According to r²SCAN+rVV10, the etch step (*O)2Si(OH)2 + HF(g) + H2O(g) → (*O)2SiF(OH) + H2O(g) + H2O(g) (HF replacing OH, with H2O as the proton's relay) on hydroxylated (0001) surface of α-quartz SiO<sub>2</sub> with 9.7 geminal silanol groups nm⁻² (1.44 nm^2 surface supercell) (remark: this method missed its lab check on barriers) has an intrinsic activation energy (relative to the adsorbed reactant) of 0.68 eV, an E<sub>TS</sub> relative to the separated reactants of -0.40 eV, an E<sub>a</sub>,rev (from the adsorbed products) of 0.91 eV and a maximum energy climb along the path through desorption, from any state to a later one of 1.20 eV. At the HSE06 + Boltzmann transport with a constant mean free path level, Y<sub>2</sub>Ni<sub>12</sub>P<sub>7</sub> [P-6, #174] (geometry optimized at the r²SCAN level) (remark: the same calculation in r2SCAN missed its lab check; so anisotropic that a polycrystal's value can lie far from the mean) shows a normal Hall coefficient at 295 K (low field along a, negative for n-type conduction) of 4.23 ×10⁻¹⁰ m³/C, an ordinary part of the weak-field Hall coefficient at 295 K for H//c (R<sub>H</sub> < 0 if electron-like) of -2.67 ×10⁻¹⁰ m³/C and an ordinary Hall effect (OHE) coefficient averaged over orientations at 295 K (weak field, negative for electrons) of 1.93 ×10⁻¹⁰ m³/C. According to HSE06 on r²SCAN geometries, an O atom (bonded to 1 In and 3 Zn; 3.21 Å from the defect) at interstitial H (charge -1; as a hydroxyl; nearest metals Zn at 2.5 Å, Zn at 2.6 Å, In at 2.7 Å, In at 2.9 Å and Zn at 2.9 Å) in amorphous In-Ga-Zn oxide (In:Ga:Zn = 2:1:3) (remark: such values missed their lab check; a learned potential made the glass; it may ionize in a larger cell; metals trap two of the electrons, and in HSE06 such forms are almost never as stable as charge +1) has a ¹⁷O NMR quadrupolar coupling parameter C_Q of 2.74 MHz. According to DFT (LDA), w-GaN:Y with Y at 16.7% of cation sites (film orientation (0001), biaxial strain -1%, one Ga<sub>40</sub>Y<sub>8</sub>N<sub>48</sub> SQS, switching path: uniform, via layered hexagonal) (remark: not checked against measurements) has a switching barrier E<sub>b</sub> of 489.3 meV per formula unit and an energy difference between the reversed and initial states at fixed dopant positions of 3.7 meV per formula unit. At the optB88-vdW//rev-vdW-DF2 level, the reaction Mo((CH3)3CN)2(N(CH3)2)2* → Mo((CH3)3CN)2(CH3NCH2)(N(CH3)2)* + H* on Mo(110) (remark: the same calculation in rev-vdW-DF2 missed its lab check) shows a forward activation barrier from the adsorbed reactant of 0.49 eV and a transition-state energy referenced to the vapor-phase reactant of -4.19 eV. At the DD-r²SCAN level, phosphorus substituting for silicon in β-Si<sub>3</sub>N<sub>4</sub> (M<sub>tot</sub> = 0 μ_B at q = +1, M<sub>tot</sub> = 1 μ_B at q = 0) (remark: one charge is never the lowest (negative U); the carrier changes its orbital on the way; such barriers missed their lab check, and real ones can be far lower) shows a Marcus barrier for electron capture in charge state +1 of 0.00 eV, a classical hole capture barrier at charge 0 from the configuration coordinate diagram of 1.46 eV and a hole capture barrier from Marcus theory (initial charge state 0) of 2.01 eV. At the scalar-relativistic r²SCAN level, an isolated pair of neutral I and W atoms (lowest electronic state found) shows a highest occupied orbital eigenvalue ε<sub>H</sub> at 0.4 Å of -5.24 eV, a highest occupied orbital eigenvalue ε<sub>H</sub> at 0.45 Å of -4.97 eV, a highest occupied orbital eigenvalue ε<sub>H</sub> at 0.5 Å of -5.82 eV, a highest occupied orbital eigenvalue ε<sub>H</sub> at 0.6 Å of -4.17 eV, a highest occupied orbital eigenvalue ε<sub>H</sub> at 0.7 Å of -2.47 eV and a highest occupied orbital eigenvalue ε<sub>H</sub> at 0.8 Å of -2.98 eV. According to r²SCAN+rVV10, a substrate-free ZrO<sub>2</sub> film with a thickness of 6 cation layers, cut parallel to the (001) plane of the polar Pca21 crystal (bulk polarization along c, both surfaces with 2 NH<sub>3</sub> adsorbed apiece per 27 Å² cell, surface polarity assigned as cleaved) (remark: not checked against measurements; the film left that phase as it relaxed, and what it became depends on the search) has a mean M–(μ_4-O) bond distance on the face with negative bound charge of 2.19 Å, an average net Bader charge of O with 4 cation neighbors at the P− surface of -1.37 e, an average M–OH bond length for OH attached to 1 metal center at the P− surface of 2.11 Å and a ⟨q<sub>Bader</sub>⟩ for OH coordinated by 1 cation on the negative polar face of -0.70 e. According to r²SCAN+rVV10, the etch step (*Si)2(*SiF)SiF + HF(g) → (*Si)(*SiF)SiF2 + *SiH (HF breaking the Si-Si back bond; doped with As; As in place of a subsurface Si, two bonds from the site) on (2×1) Si(100) with one fluorine atom chemisorbed on each atom of the surface dimers (supercell cross-section 1.18 nm²) (remark: a state is metallic, and so sensitive to the k-mesh) has a Si-F distance at the transition state (a bond that the reaction forms) of 1.88 Å, a Si-H distance at the transition state (a bond that the reaction forms) of 1.95 Å, a scissile F–H bond length in the transition structure of 1.06 Å, a TS bond distance of the Si–Si bond cleaved in the reaction of 2.78 Å and a lower bound on the imaginary frequency of the transition state of 449 cm⁻¹. According to DD-PBE0, interstitial H in amorphous In-Zn oxide (In:Zn = 1:3) (153-atom sample no. 5, Fermi level at the conduction band minimum, against ½H2) (remark: a learned potential made the glass; the activation energy is too high, to judge by measurements; the highest saddle's energy is only estimated) has an E<sub>form</sub>,min + E<sub>mig</sub> (long-range), charge +1 of 0.47 eV. According to r²SCAN+rVV10, RuCp2 adsorbed on amorphous Al2O3 with 7.2 F per nm² (associative (non-dissociative) adsorption at 0.90 nm⁻²) (remark: one small patch, and a learned potential made the glass; the surface is metastable, as it has a lower form) has a length of the shortest adsorbate-to-surface C-Al bond of 2.44 Å, a largest Δd(Ru-C) on adsorption of -0.027 Å and a largest change in C-C bond length on adsorption of 0.027 Å. At the ωB97M-V//ωB97X-D3(BJ) level, the gas-phase dissociation i-C3F7CN⁻ (much stretched) → CF3CFCN⁻ + CF3 (parent molecule: heptafluoroisobutyronitrile) (remark: not checked against measurements) shows a fragmentation energy at 0 K of 2.05 eV. According to DFT (r2SCAN), BaMg2Ge2 [I4/mmm] (r2SCAN structure) has a ballistic-limit conductance per cross-sectional area, current crossing the (001) plane of 0.120 ×10¹⁵ S/m², a ballistic-limit conductance per cross-sectional area, current crossing the (100) plane of 0.113 ×10¹⁵ S/m², a ballistic-limit conductance per cross-sectional area, current crossing the (110) plane of 0.120 ×10¹⁵ S/m², a ballistic-limit conductance per cross-sectional area, current crossing the (101) plane of 0.117 ×10¹⁵ S/m² and a ballistic-limit conductance per cross-sectional area, current crossing the (111) plane of 0.121 ×10¹⁵ S/m². According to r²SCAN-D4//PBE0-D3(BJ), the gas-phase reaction Sn(nPr)Cl3 → SnHCl3 + propene (remark: not checked against measurements) has a single-step barrier height in enthalpy at 298 K of 268.3 kJ/mol. At the r²SCAN+rVV10 level, a C atom (in C4O4W; bonded to O and W; one of 3 alike) of reacted W(CO)6 (split into C4O4W (on Al and Ru) and 2 × CO (on Ru)) on bare RuAl (110) substrate (coverage 1.00 × 10¹⁴ cm⁻²) (remark: other products may be lower) shows a bond distance R(C–O) of 1.19 Å, a bond distance R(C–W) of 1.90 Å and a height above the topmost non-hydrogen atom of the adsorbate-free surface of 2.4 Å. According to PBEsol ΔSCF on r²SCAN+rVV10 geometries, a Br atom (bonded to Hf; accepting an H bond from O; one of 3 alike) of intact adsorbed HfBr4 on HfO<sub>2</sub> (amorphous, 6.7 surface OH per nm²) (coverage 0.84 × 10¹⁴ cm⁻²) (remark: not checked against measurements; one small patch, and a learned potential made the glass) has a Br 3d5/2 core-level shift (CLS) from the line of Br bound to Hf in gas-phase HfBr<sub>4</sub> of -2.95 eV.